Computed values

Q: What does PBEsol give for the (0001) surface of hexagonal Mn₄NbHf (P6₃mc, no. 186)?
A: The surface energy is 3.19 J/m2.